Calculated properties

| crystal | space group | method | result |
|---|---|---|---|
| tetragonal Cs$_{8}$Ta$_{6}$O$_{19}$ | I4/m | DFT (r2SCAN) | V$_{zz}$(Cs) 14.7 ×10²¹ V/m²; electric field gradient asymmetry η at the cesium nucleus 0.82; magnitude of the Cs quadrupole coupling constant 1.22 MHz; highest ν$_{NQR}$(Cs) 0.243 MHz |
| orthorhombic La$_{6}$Zn$_{5}$ | Immm | DFT (r2SCAN) | Re(ε) at 633 nm -6.8; imaginary dielectric function ε$_{2}$(633 nm) 21 |
| spinel ZnSc$_{2}$Te$_{4}$ | - | r²SCAN+rVV10 | CIE 1976 lightness 69; a* value -1; CIE 1976 b* coordinate 11; chroma (C*$_{ab}$) 11 |
| triclinic C$_{10}$H$_{9}$N$_{3}$ | P$\bar{1}$ | r²SCAN+rVV10 | theoretical minimum direct band gap 2.76 eV |
| orthorhombic Ta$_{5}$W | Cmmm | DFT (r2SCAN) | Bader volume averaged over Ta sites 17.1 Å³; Bader volume averaged over W sites 20.1 Å³ |
| nickeline (NiAs) | P6$_{3}$/mmc | DFT (r2SCAN) | magnitude of the As quadrupole coupling constant 33.8 MHz; highest ν$_{NQR}$(As) 16.9 MHz |
| rhombohedral AgSn$_{3}$Se$_{6}$ | R3 | r²SCAN+rVV10 | ħω_p (intraband, unscreened) 1.83 eV; minimum Drude plasma frequency over polarization directions 1.17 eV; lowest-energy plasmon 16.73 eV; interband absorption onset energy 0.47 eV; percentage of solar radiation absorbed by an opaque slab 64 %; light transmittance τ$_{v}$ of a 10 nm layer 36 % |
| ZrIrIn | P-62m | DFT (r2SCAN) | ρλ figure of merit along the worst transport axis 47.6 ×10⁻¹⁶ Ω m²; spin polarisation of the current 15 % |